Calculated properties

HfGe2O6 (No. 15) / DFT-r2SCAN / principal EFG component V_zz at the Hf site -12.8 ×10²¹ V/m² / η of the EFG at Hf 0.63 / Hf NQCC (absolute value) 1045 MHz / position of the highest-frequency peak in the hafnium NQR spectrum 215 MHz / principal EFG component V_zz at the Ge site 5.11 ×10²¹ V/m² / η of the EFG at Ge 0.36
MoTaBa2N5 (No. 36) / r2SCAN shifted to the HSE06 gap / calculated absorption onset energy minus bandgap 0.28 eV / photon energy hν at the 10 per micron onset of direct absorption 3.27 eV / α_dir(589 nm) 0.00 per μm / limiting efficiency of a 0.5-micrometre-thick solar cell based on the direct absorption spectrum 8.2 %
AlRh3La2Si4 (No. 115) / DFT-r2SCAN / shear modulus 48.7 GPa / Young's modulus 131 GPa / Poisson's ratio (μ) 0.34 / theoretical density 6.71 g/cc / inverse volume compressibility 136 GPa / A^U 0.66
RuCrP (No. 62) / DFT-r2SCAN / cell volume per atom 13 Å3/atom
Pt4BaSi12 (No. 204) / DFT-r2SCAN / L* (CIELAB colour) 71 / colour parameter a* 2 / b* value -2 / chroma in the CIE L*a*b* colour space 3
Co3LaSiB (No. 191) / DFT-r2SCAN / magnetic moment per atom 0.0 μB per atom
Pd3Ag2Sn (Cmmm) / DFT-r2SCAN / formation energy -0.3 eV atom⁻¹
Rb2SiTe2S (No. 2) / r2SCAN+rVV10 / m*_DOS (electrons) 1.1 m_e / N_C (300 K) 2.9e+19 cm⁻³ / energy offset of the second conduction band from the first 0.40 eV / hole effective mass 2.0 m_e / m_h* (DOS) 2.3 m_e / valence band effective density of states N_v at 300 K 8.6e+19 cm⁻³
Sn4InZn3Sr2 (No. 115) / DFT-r2SCAN / principal EFG component V_zz at the Sr site 1.35 ×10²¹ V/m² / η of the EFG at Sr 0.42 / Sr NQCC (absolute value) 9.96 MHz / position of the highest-frequency peak in the strontium NQR spectrum 1.64 MHz / principal EFG component V_zz at the In site -6.99 ×10²¹ V/m² / η of the EFG at In 0.00
GaNiCoSc2 (No. 44) / DFT-r2SCAN / inverse volume compressibility 113 GPa
C30H40S2 (No. 2) / r2SCAN+rVV10 / per-atom electron population of the occupied C(2p) states 3.2 / VBM-referenced center of mass of the occupied C 2p partial DOS -5.37 eV / per-atom electron population of the occupied H(1s) states 0.7 / VBM-referenced center of mass of the occupied H 1s partial DOS -5.35 eV / per-atom electron population of the occupied S(3p) states 3.9 / VBM-referenced center of mass of the occupied S 3p partial DOS -3.73 eV
Ag2Pd4Fe (No. 166) / DFT-r2SCAN / principal EFG component V_zz at the Fe site -0.76 ×10²¹ V/m² / η of the EFG at Fe 0.00 / principal EFG component V_zz at the Ag site -1.53 ×10²¹ V/m² / η of the EFG at Ag 0.00
VSrTeO6 (No. 149) / DFT-r2SCAN / Weiss temperature -41 K
Ni2MgCa3 (No. 12) / r2SCAN+rVV10 (remark: elastically unstable) / theoretical density 2.72 g/cc
Fe2Pt2Cu (C2/m) / DFT-r2SCAN / calculated band gap 0.0 eV
Sn2NiSr (No. 62) / DFT-r2SCAN / ρλ along the worst axis 40.3 ×10⁻¹⁶ Ω m²
NH4Li2Be2F7 (No. 62) / DFT-r2SCAN / average Bader volume per Li atom 2.9 Å3 / average Bader volume per Be atom 1.3 Å3 / average Bader volume per N atom 14.8 Å3 / average Bader volume per H atom 2.7 Å3 / average Bader volume per F atom 16.0 Å3
PuO4H2 (No. 12) / r2SCAN+rVV10 / calculated band gap 1.3 eV
MnZrSi2 (No. 71) / DFT-r2SCAN / D(E_F) 0.36 per eV per atom
Ag3Pd2Mg4 (No. 164) / DFT-r2SCAN / ratio of absorption cross-section to particle volume for a small sphere suspended in water at wavelengths of 400 to 700 nm 34 μm²/μm³ / ratio of absorption cross-section to particle volume for a small sphere suspended in water at wavelengths of 700 to 1350 nm 0.99 μm²/μm³
VAmBaO4 (No. 107) / r2SCAN+U / minimum vanadium–oxygen bond distance d_min 1.94 angstrom / minimum americium–oxygen bond distance d_min 2.42 angstrom / minimum barium–oxygen bond distance d_min 2.53 angstrom
Cr4WNb (No. 216) / DFT-r2SCAN / plasma energy 3.63 eV / Fermi velocity v_F (rms) 2.42 ×10⁵ m/s / ρ_0λ product 10.1 ×10⁻¹⁶ Ω m² / spin polarisation of the current -11 %
CsSbO(OH)4 (P-1) / DFT-r2SCAN / electron effective mass m* 0.50 m_e
RhNaF6 (No. 12) / DFT-r2SCAN / minimum rhodium–fluorine bond distance d_min 1.86 angstrom / minimum sodium–fluorine bond distance d_min 2.28 angstrom